At the r2SCAN + one-dimensional multiphonon theory with HSE06 coupling level, Zr on Hf's site next to a vacancy of O in monoclinic HfO2 in P21/c (on the O site with 4 Hf neighbours at a mean 2.20 Å, net spin 1 μB at charge -1 and 0 μB at charge -2) (remark: the spin is unsure; one charge would lose its carrier to a band; such values missed their lab check badly, and real capture can be far faster) shows a direct nonradiative multiphonon electron capture cross section at T = 300 K, initial charge state -1 of 2.3e-20 cm².

According to HISS + one-dimensional multiphonon theory with HSE06 coupling, a Va<sub>Si</sub>-Va<sub>N</sub> pair in beta-Si<sub>3</sub>N<sub>4</sub> (N site with 3 Si ligands, mean bond length 1.73 Å, net spin moment 1 μB when the charge is -2 and 0 μB when it is -3) (remark: one charge is never the lowest (negative U); from an extrapolated curve; other routes probably dominate; such values missed their lab check badly, and real capture can be far faster) has a hole capture cross section by direct multiphonon emission at 300 K for the defect in charge state -3 of 5.9e-21 cm².

According to HISS + one-dimensional multiphonon theory with HSE06 coupling, Pt<sub>i</sub> in 4H-SiC in #186 (total magnetic moment 1 μB for q = +1 and 0 μB for q = 0) (remark: other routes probably dominate; such values missed their lab check badly, and real capture can be far faster) has a direct nonradiative multiphonon electron capture cross section at T = 300 K, initial charge state +1 of 1.5e-20 cm².

At the DD-r2SCAN + one-dimensional multiphonon theory with HSE06 coupling level, W<sub>i</sub> in wurtzite GaN (total magnetic moment 0 μB for q = +4 and 1 μB for q = +3, metastable configuration at q = +4) (remark: the repulsion is overstated; depends on where the coupling is taken; such values missed their lab check badly, and real capture can be far faster) shows a hole capture cross section by direct multiphonon emission at 300 K for the defect in charge state +3 of 1.6e-22 cm².

At the r2SCAN + one-dimensional multiphonon theory with HSE06 coupling level, Ag<sub>Ga</sub> in InGaZnO<sub>4</sub> in #10 (ordered-cation model, N↑ − N↓ equivalent to 0 μB at q = 0 and 1 μB at q = -1) (remark: other routes probably dominate; such values missed their lab check badly, and real capture can be far faster) shows a hole capture cross section by direct multiphonon emission at 300 K for the defect in charge state -1 of 6.4e-17 cm².